Computed values

r2SCAN meta-GGA predicts that ScTiCu4Al2 (I41/amd) has a bulk modulus of 133 GPa.
r2SCAN+rVV10 gives La5Se6 (C2/m, no. 12) a bulk modulus of 58 GPa.